Computed values

compound, symmetry, system, method, result
Cs1 Ga1 P1, "Immm, orthorhombic", -, HSE, calculated min. direct gap 0.55 eV
Be1 O4 V2, "P21/c, monoclinic", -, r2SCAN+U, shear elastic modulus 108 GPa; Young's modulus E 277 GPa
Al2 Mn5 Si10 V1, "P2, monoclinic", -, r²SCAN, calculated density 5.14 g/cm^3; signed distance to the hull of all other phases (positive above) 54 meV per atom; cohesive energy E_c 4.40 eV/atom; density of states at the Fermi level 0.18 per eV per atom
Be1 Cu2 Se4 Si1, "I-4, tetragonal", temperature: 300, Boltzmann equation in r2SCAN, r2SCAN direction-averaged lattice thermal conductivity κ_L at 300 K 6.6 W m-1 K-1; lowest principal lattice thermal conductivity at 300 K from the phonon Boltzmann equation with r2SCAN force constants 6.49 W m-1 K-1; r2SCAN Boltzmann-transport lattice thermal conductivity anisotropy (highest/lowest direction) at 300 K 1.06; mean fractional phonon linewidth at T = 300 K from r²SCAN Boltzmann transport calculations 1.65 %; fractional contribution of intermode tunnelling to κ_ph at T = 300 K from the phonon Boltzmann equation in r2SCAN 1.60 %